Calculated properties

Crystal	Symmetry	Functional	Remark	Result
C20H14CdN16S2	P-1, no. 2	r2SCAN+rVV10 shifted to the HSE06 gap	-	optical absorption edge at 1 μm⁻¹ (direct transitions only) 3.83 eV; calculated optical absorption onset relative to Eg 0.15 eV; optical absorption edge at 10 μm⁻¹ (direct transitions only) 4.50 eV; α_direct at λ = 589 nm 0.00 per μm; maximum theoretical PV efficiency for a 0.5-micrometer-thick absorber (direct absorption only) 0.3 %
CsRbNaCl3	P2_1/m, no. 11	r2SCAN+rVV10	-	volume 33 Å³ per atom
Cs2CuNbS4	Fddd, no. 70	r2SCAN+rVV10	-	me* along a 1.4 m₀; electron effective mass along c 2.1 m₀; effective mass of electrons along the crystallographic b axis 2.3 m₀
LuRhIn	Pnma, no. 62	DFT-r2SCAN	-	5d-projected local density of states at the Fermi level per eV per lutetium atom 0.41; 4f-projected local density of states at the Fermi level per eV per lutetium atom 0.003; 4d-projected local density of states at the Fermi level per eV per rhodium atom 0.35; 5s-projected local density of states at the Fermi level per eV per indium atom 0.046; 5p-projected local density of states at the Fermi level per eV per indium atom 0.38
C14H8N4S6	P-1, no. 2	r2SCAN+SOC	-	r2SCAN+SOC band gap 0.60 eV
FrRu2O8	R-3m	DFT-r2SCAN	-	modulus of the Ru atomic spin moment with SO coupling 0.20 Bohr magnetons; net spin magnetic moment including spin–orbit interaction 1.00 μB per formula unit
AgInSbS4	Imma	DFT-r2SCAN	metallic, and in good metals electrons carry most of the heat	Pugh ratio (K/G) 3.73; longitudinal acoustic velocity 4.34 km/s; transverse sound velocity 1.93 km/s; vm 2.18 km/s; Debye temperature (ΘD) 227 K; minimum phonon thermal conductivity 0.56 W/m-K
Ba2ScO3F	I4mm, no. 107	DFT-r2SCAN	-	electron density-of-states effective mass 0.57 m₀; 300 K effective density of conduction-band states NC 1.1e+19 cm⁻³; CB1–CB2 separation 0.47 eV; effective mass (holes) 2.4 m₀; density of states effective mass of holes 4.6 m₀; effective density of states in the valence band at 300 K 2.5e+20 cm⁻³